RhGeP (Pmn21)
functional: r2SCAN meta-GGA
density ρ: 7.25 g cm⁻³
formation energy with respect to competing phases: 54 meV per atom
cohesive energy: 4.74 eV per atom
DOS(EF): 0.20 per eV per atom

tetragonal YZrSb (P4/nmm)
functional: DFT (PBE)
density ρ: 6.55 g cm⁻³
formation energy with respect to competing phases: -52 meV per atom
cohesive energy: 5.20 eV per atom
DOS(EF): 1.00 per eV per atom